Calculated properties

## single Cu impurity atom in fluorosilicate glass (FSG) (SiOF) with 7% F, mean over cells' lowest sites
DFT (r2SCAN) results
remark: not checked against measurements; the glass is a bond-switching model
(+2/+1) double donor level above the valence band: 0.17 eV
(+1/-1) transition level above the valence band: 4.57 eV

## a-SiO₂ with an OH site density of 4.1 sites/nm², reaction O-H* + Ru(C6H6)(chd) → O-Ru(chd)(C6H6·H)* (Ru(C6H6)(chd) = (benzene)(1,3-cyclohexadiene)ruthenium), 1.45 nm² cell, gas at 10 Pa
transition-state theory on ωB97M-V//r²SCAN+rVV10 results
remark: r2SCAN+rVV10 missed its lab check on sticking probabilities; a lower path may exist; one patch of a glass that a learned potential made; the product can fall back, so it assumes a further step that takes 1 s; the slab has a lower form; with estimated vibrations
base-10 logarithm of the per-site net rate in s⁻¹ at 150 °C, assuming no competing reactions: -15.1
base-10 logarithm of the per-site net rate in s⁻¹ at 250 °C, assuming no competing reactions: -14.7
base-10 logarithm of the per-site net rate in s⁻¹ at 350 °C, assuming no competing reactions: -14.8
base-10 logarithm of the per-site net rate in s⁻¹ at 450 °C, assuming no competing reactions: -14.8